Calculated properties

K2Ac2IrO7 (R-3c) by r2SCAN → nearest neighbours (Ir–O) 1.94 Å, nearest neighbours (Ac–O) 2.32 Å, nearest neighbours (K–O) 2.73 Å
AgSn2GeTe4 (P2/m) by r²SCAN+rVV10 → elastic constant (C46) 15.2 GPa
Al5CoSc3 (#38) by r2SCAN → unscreened plasma energy of free electrons 2.56 eV, least unscreened plasma energy over polarisations 2.09 eV, lowest plasmon 15.10 eV, sunlight absorbed by an opaque piece 45 %, daylight through a 10 nm film 22 %, width of hyperbolic range 0.00 eV
BaNi12B6 (R-3m) by r2SCAN → elastic constant (C11) 304 GPa, elastic constant (C12) 117 GPa, elastic constant (C13) 103 GPa, elastic constant (C33) 304 GPa, elastic constant (C44) 101 GPa, elastic constant (C14) -2.4 GPa
Sn2CuRh2 (#51) by r2SCAN → formation energy -0.36 eV per atom
NbFrOBr4 (#5) by r²SCAN+rVV10 → electron mass (at 3° from c) 1.4 m_e, electron mass (along b) 3.7 m_e, electron mass (at 3° from the normal to the bc plane) 15 m_e
La5Ge3S (#193) by r2SCAN → density 6.12 g/cm³
CoFeAs (#189) by r2SCAN → mean Bader basin volume (Fe) 10.7 Å³, mean Bader basin volume (Co) 11.1 Å³, mean Bader basin volume (As) 15.6 Å³